Simulation summary

1. zinc-blende InN: GGA-PBE (remark: doubtful) B0 121 GPa; vs measured: InN (wurtzite, P63mc): bulk modulus = 125.5 GPa (fitted with unusually high pressure derivative 12.7, angle-dispersive X-ray diffraction)
2. CsKPb2Br6 in Amm2: PET-MAD-S 1.6 (machine-learned potential) B0 19 GPa
3. MgSn5O6 in Pmm2: rVV10 B0 34 GPa
4. Cs3Mg3Br5Cl4 in P-1: SevenNet-0 (machine-learned potential) B0 18 GPa